Task: estimate the PBE+D3(BJ) result for SnVS4 (space group No. 164).
Answer: formation energy per atom -0.67 eV atom⁻¹

Q: What does rev-vdW-DF2 give for a 2D sheet of MoS2 (molybdenum(IV) sulfide) (parallel-stacked bilayer with S in the hollow position) (remark: doubtful)?
A: The E_vac − E_VBM is 5.55 eV.

Task: estimate the PBE result for MnCoPtNi (space group P4mm) (remark: doubtful: it includes the strain energy of another functional's geometry).
Answer: formation energy per atom -0.03 eV atom⁻¹

Task: estimate the PBE result for Sc2In2AlGaN6 (space group Pmm2) (1 + 1 superlattice).
Answer: CBM effective mass 0.17 m_0

Q: What does LDA give for Ni2GeSi (space group No. 26) (remark: doubtful: it includes the strain energy of another functional's geometry)?
A: The formation energy per atom is -0.44 eV atom⁻¹.

Task: estimate the PBEsol+D3(BJ) result for a sheet of InGaS2 (two layers, parallel, S over In).
Answer: calculated direct band gap 1.368 eV

Task: estimate the HSE06@PBE result for a 2D sheet of WSSe (2L, θ = 180°, S atop W).
Answer: calculated bandgap energy 1.52 eV

Task: estimate the HSE06 result for GaInSb2 (space group No. 156) (1/1 SL).
Answer: calculated bandgap energy 0.00 eV
In experiments on Ga0.5In0.5Sb (alloy, F-43m), the band gap is 0.43 eV.